cubic diamond (C), complex of substitutional aluminum and an interstitial hydrogen atom, net spin moment: 0 μB for charge 0, 1 μB for charge -1; HISS (remark: the pair isn't bound at some charges; from an extrapolated curve; such values missed their lab check); E(q = -1, Req of q = 0) − E(q = -1, Req of q = -1): 3.33 eV
4H-SiC, iron dopant on a silicon site, Si_h site, net magnetic moment 4 μB when the charge is 0 and 5 μB when it is -1; HSE06 (remark: such values missed their lab check); E(q = 0, Req of q = -1) − E(q = 0, Req of q = 0): 0.28 eV; SHR in charge state 0, from the geometry of charge state -1: 3.8; energy of the effective phonon mode at charge 0, 1D configuration coordinate for the 0/-1 transition: 62 meV; E(q = -1, Req of q = 0) − E(q = -1, Req of q = -1): 0.30 eV; SHR in charge state -1, from the geometry of charge state 0: 3.9; energy of the effective phonon mode at charge -1, 1D configuration coordinate for the 0/-1 transition: 67 meV
c-In2O3, complex of a zinc dopant on an indium site and an indium vacancy, on In bonded to 6 O at 2.18 Å on average and In bonded to 6 O at 2.19 Å on average, magnetization 4 μB per cell at charge +2 and 3 μB per cell at charge +1; r2SCAN (remark: the same atoms are lower as another defect; the spin is unsure; one charge would lose its carrier to a band; from an extrapolated curve; such values missed their lab check); E(q = +2, Req of q = +1) − E(q = +2, Req of q = +2): 0.31 eV; SHR in charge state +2, from the geometry of charge state +1: 7.7
monoclinic ZrO2 (space group No. 14), arsenic dopant on an oxygen site, O site in a shell of 3 Zr, mean radius 2.09 Å, charge states +3 and +2 with net moments of 0 μB and 1 μB respectively, the +3 state being metastable; r2SCAN (remark: it has rearranged away from the named sites; one charge is never the lowest (negative U); such values missed their lab check); E(q = +3, Req of q = +2) − E(q = +3, Req of q = +3): 1.38 eV; SHR in charge state +3, from the geometry of charge state +2: 29; energy of the effective phonon mode at charge +3, 1D configuration coordinate for the +3/+2 transition: 43 meV; E(q = +2, Req of q = +3) − E(q = +2, Req of q = +2): 1.37 eV; SHR in charge state +2, from the geometry of charge state +3: 50; energy of the effective phonon mode at charge +2, 1D configuration coordinate for the +3/+2 transition: 24 meV
hexagonal La2O3 (space group P-3m1), Fe on La's site, net spin 7 μB at charge +2 and 6 μB at charge +1; DD-r2SCAN (remark: such values missed their lab check); E(q = +2, Req of q = +1) − E(q = +2, Req of q = +2): 1.08 eV; E(q = +1, Req of q = +2) − E(q = +1, Req of q = +1): 1.33 eV
cubic BAs (space group No. 216), titanium dopant on a boron site, net spin moment: 1 μB for charge 0, 2 μB for charge -1; HSE06 (remark: such values missed their lab check); E(q = 0, Req of q = -1) − E(q = 0, Req of q = 0): 0.03 eV; SHR in charge state 0, from the geometry of charge state -1: 1.1; energy of the effective phonon mode at charge 0, 1D configuration coordinate for the 0/-1 transition: 27 meV; E(q = -1, Req of q = 0) − E(q = -1, Req of q = -1): 0.03 eV; SHR in charge state -1, from the geometry of charge state 0: 1.1; energy of the effective phonon mode at charge -1, 1D configuration coordinate for the 0/-1 transition: 28 meV
HfZrO4 (space group Pc), W on Hf's site next to interstitial H, net spin 1 μB at charge 0 and 2 μB at charge -1, in a metastable form at charge -1; HSE06 (remark: such values missed their lab check); E(q = 0, Req of q = -1) − E(q = 0, Req of q = 0): 1.56 eV; SHR in charge state 0, from the geometry of charge state -1: 41; energy of the effective phonon mode at charge 0, 1D configuration coordinate for the 0/-1 transition: 34 meV; E(q = -1, Req of q = 0) − E(q = -1, Req of q = -1): 1.50 eV; SHR in charge state -1, from the geometry of charge state 0: 59; energy of the effective phonon mode at charge -1, 1D configuration coordinate for the 0/-1 transition: 22 meV
monoclinic HfO2 (space group P21/c), vacancy of Hf next to interstitial H, net spin 1 μB at charge -2 and 0 μB at charge -3; HSE06 (remark: one charge is never the lowest (negative U); such values missed their lab check); E(q = -2, Req of q = -3) − E(q = -2, Req of q = -2): 1.19 eV; E(q = -3, Req of q = -2) − E(q = -3, Req of q = -3): 1.72 eV
wurtzite ZnO (space group No. 186), phosphorus dopant on an oxygen site, μ_tot(q = +3) = 0 μB, μ_tot(q = +2) = 1 μB, q = +3 in a metastable atomic configuration; r2SCAN (remark: the same atoms are lower as another defect; it has rearranged away from the named sites; one charge is never the lowest (negative U); from an extrapolated curve; such values missed their lab check); E(q = +3, Req of q = +2) − E(q = +3, Req of q = +3): 1.99 eV; E(q = +2, Req of q = +3) − E(q = +2, Req of q = +2): 1.45 eV
Si-I, complex of substitutional gold and substitutional gallium, net spin moment: 1 μB for charge +1, 2 μB for charge 0; HISS (remark: the spin is unsure; such values missed their lab check); E(q = +1, Req of q = 0) − E(q = +1, Req of q = +1): 0.10 eV; SHR in charge state +1, from the geometry of charge state 0: 6.4; energy of the effective phonon mode at charge +1, 1D configuration coordinate for the +1/0 transition: 16 meV; E(q = 0, Req of q = +1) − E(q = 0, Req of q = 0): 0.11 eV; SHR in charge state 0, from the geometry of charge state +1: 6.8; energy of the effective phonon mode at charge 0, 1D configuration coordinate for the +1/0 transition: 17 meV
h-BN, aluminum dopant on a boron site, net spin moment: 1 μB for charge -1, 0 μB for charge -2; HISS (remark: one charge is never the lowest (negative U); such values missed their lab check); E(q = -1, Req of q = -2) − E(q = -1, Req of q = -1): 1.20 eV; SHR in charge state -1, from the geometry of charge state -2: 25; energy of the effective phonon mode at charge -1, 1D configuration coordinate for the -1/-2 transition: 45 meV; E(q = -2, Req of q = -1) − E(q = -2, Req of q = -2): 1.12 eV; SHR in charge state -2, from the geometry of charge state -1: 20; energy of the effective phonon mode at charge -2, 1D configuration coordinate for the -1/-2 transition: 50 meV
α-Al2O3, native aluminum interstitial, μ_tot(q = -1) = 0 μB, μ_tot(q = -2) = 1 μB, q = -1 in a metastable atomic configuration; DD-r2SCAN (remark: a lower electronic state was found; such values missed their lab check); E(q = -1, Req of q = -2) − E(q = -1, Req of q = -1): 2.06 eV; SHR in charge state -1, from the geometry of charge state -2: 43; energy of the effective phonon mode at charge -1, 1D configuration coordinate for the -1/-2 transition: 42 meV; energy of the effective phonon mode at charge -2, 1D configuration coordinate for the -1/-2 transition: 52 meV; emission linewidth at 0 K for hole capture by the -2 charge state: 0.64 eV